Computed values

With DFT-r2SCAN, we obtain for AcAg2BSe4 (No. 23) a mean Bader charge (Ag) of 0.25 e, a mean Bader charge (Ac) of 2.05 e, a mean Bader charge (B) of 0.84 e and a mean Bader charge (Se) of -0.85 e.